surface-hydroxylated m-HfO2(-111) (2.3 OH_t and 2.3 OH_br per nm²), surface Hf atom (bonded to 6 O, and to O of the adsorbate; 1.8 Å below the adsorbate-free surface's top heavy atom) beside the adsorbed product of the step (O)2Hf(NEtMe)2* + H2O → (O)2Hf(NEtMe)(OH)* + HNEtMe (earlier: Hf(NEtMe)4 binds at O-H and loses NEtMe as HNEtMe, then the grafted group loses NEtMe as HNEtMe to another O-H), coverage 0.76 per nm² by r2SCAN on r2SCAN+rVV10 geometries (remark: the product may have lower forms) → ground-state partial charge on Hf from Bader analysis 2.66 e, Q_Bader of Hf (final state, incl. core-hole charge) 2.81 e
underdense amorphous InGaZnO4 of density 4.75 g/cm³, Ga atom (neighbours O at 1.85, 1.87 and 1.89 Å; H at 1.63 Å; nearest metal Ga at 2.81 Å; 1.63 Å from the defect) at an O vacancy holding one H (charge +1; as H on metal; the missing O was bonded to 1 Ga and 2 Zn; nearest metals Ga at 1.8 Å, Zn at 2.1 Å, Zn at 2.8 Å, In at 3.1 Å and Ga at 3.7 Å) by LAK on r2SCAN geometries (remark: such values missed their lab check; a learned potential made the glass; the sign means little, as η is near 1) → ⁷¹Ga quadrupole coupling C_Q (eQV_zz/h) 18.0 MHz, electric-field-gradient (EFG) asymmetry η 0.90